Simulation summary

formula; symmetry; functional; softest optical mode frequency at q = 0 (negative if unstable) [cm-1]
monoclinic AlGaZn2; No. 12; HSE06; 66.64